Computed values

crystal & space group & system & method & result \\
\hline
wurtzite-stannite CdCu$_{2}$GeS$_{4}$ & - & [001] axis strained uniaxially by +1.6% & GGA-PBEsol & m$_{e}$* 0.09 mₑ \\
C$_{16}$H$_{11}$IO & P1, #1 & at p = 1 GPa & r²SCAN+D3(BJ) & cell length a 3.855 Å; lattice parameter b 7.026 Å; unit-cell parameter c 11.62 Å; ρ$_{calc}$ 1.990 g/cc; mean NN distance 1.180 Å; d$_{min}$(C–first shell) 1.077 Å \\